Tc at the Ge position in rutile GeO2 in P42/mnm (charge 0, spin 3/2, about D2h symmetry, nucleus: Tc with 6 O at 1.97 to 1.98 Å, part of the defect and with the most spin) was studied in HSE06 (remark: transition-metal guests' couplings missed their lab check; the orbital term is left out, and may be large), where its smallest-magnitude principal component of the technetium-99 hyperfine interaction equals -316 MHz, its ⁹⁹Tc HFC tensor principal component (intermediate in magnitude) equals -325 MHz, its largest-magnitude principal value of the ⁹⁹Tc hyperfine tensor equals -337 MHz and its core spin-polarization term in the contact hyperfine coupling of technetium-99 equals -78.5 MHz.
Within HSE06, Tc at the Al position in corundum (Al2O3) (charge 0, spin 1, about C1 symmetry, nucleus: Tc with 6 O at 2.00 to 2.06 Å, part of the defect and with the most spin) (remark: transition-metal guests' couplings missed their lab check; the orbital term is left out, and may be large) is found to have a smallest-magnitude principal component of the technetium-99 hyperfine interaction of -202 MHz, a ⁹⁹Tc HFC tensor principal component (intermediate in magnitude) of -409 MHz, a largest-magnitude principal value of the ⁹⁹Tc hyperfine tensor of -437 MHz and a core spin-polarization term in the contact hyperfine coupling of technetium-99 of -75.3 MHz.